DFT results

DFT-r2SCAN run on FeLaN2 (space group No. 152) finished: mass density = 6.26 g/cc, decomposition energy (negative if stable) = -85 meV atom⁻¹, cohesive energy of the solid = 5.56 eV atom⁻¹
DFT-r2SCAN run on IrLaLiO5 (space group No. 2) finished: mass density = 7.48 g/cc, decomposition energy (negative if stable) = 86 meV atom⁻¹, cohesive energy of the solid = 5.28 eV atom⁻¹
DFT-HSE06 run on sodium tantalate (space group No. 63) finished: computed bandgap energy = 4.67 eV; vs experiment: NaTaO3 (perovskite, Pnma): band gap 4.0 eV (approximate)
PBE0 run on Tl4RbF5 (space group No. 82) finished: net spin moment = 0.00 μB per atom